transition-state theory on rev-vdW-DF2//r2SCAN+rVV10 run on bare Mo(110), MoO2Cl2 adsorbed on a full inhibitor layer of CF3COOH (bound by CF3COOH → C2OF3* + O* + ½ H2; 3.9 per nm²), 1.54 nm² cell (remark: not checked against measurements; with estimated vibrations) finished: kB T² d ln k_des/dT for molecular desorption at 400 °C = 1.32 eV, common logarithm of k_des in s⁻¹ for the molecularly adsorbed species leaving intact at 250 °C = 5.4, common logarithm of k_des in s⁻¹ for the molecularly adsorbed species leaving intact at 400 °C = 8.3, common logarithm of k_des in s⁻¹ for the molecularly adsorbed species leaving intact at 550 °C = 10.0
transition-state theory on ωB97M-V//r2SCAN+rVV10 run on amorphous SiO2 surface bearing 4.1 OH groups per nm², tetrakis(dimethylamido)hafnium adsorbed on a full inhibitor layer of dichlorodimethylsilane (bound by SiMe2Cl2 + H* → SiC2H6Cl* + HCl; 2.8 per nm²), less one molecule per cell,, A = 1.45 nm² per cell (remark: not checked against measurements; one patch of a glass that a learned potential made; the slab has a lower form; with estimated vibrations) finished: kB T² d ln k_des/dT for molecular desorption at 250 °C = 0.79 eV, common logarithm of k_des in s⁻¹ for the molecularly adsorbed species leaving intact at 150 °C = 9.6, common logarithm of k_des in s⁻¹ for the molecularly adsorbed species leaving intact at 250 °C = 11.5, common logarithm of k_des in s⁻¹ for the molecularly adsorbed species leaving intact at 350 °C = 12.7